Computed values

formula	case	theory	remark	lower limit of log10 of the uptake-rate ratio Ru(0001)/SiOCH at 150 °C	lower limit of log10 of the uptake-rate ratio Ru(0001)/SiOCH at 250 °C	lower limit of log10 of the uptake-rate ratio Ru(0001)/SiOCH at 350 °C	maximum log10 ratio of uptake rates, Ru(0001) over SiOCH, at 150 °C (upper bound)	maximum log10 ratio of uptake rates, Ru(0001) over SiOCH, at 250 °C (upper bound)	maximum log10 ratio of uptake rates, Ru(0001) over SiOCH, at 350 °C (upper bound)
bare Ru(0001) vs. methylated amorphous SiO₂ standing in for SiOCH, σ(Si-CH₃) = 2.8 nm⁻², σ(OH) = 1.4 nm⁻²	initial uptake of (benzene)(1,3-cyclohexadiene)ruthenium with no inhibitor, precursor at 10 Pa	transition-state theory on r2SCAN+rVV10 (no better than guessing on published processes)	this method missed its lab check on sticking probabilities; first steps on ideal surfaces, not a film's selectivity; one patch of a glass that a learned potential made; the limits are for a further step that takes 1 s or no time; the slab may have a lower form; this approach missed its lab check on selectivity; uptake on Ru(0001) may be too high; uptake on SiOCH may be too low	9.9	9.2	8.8	12.4	13.8	14.7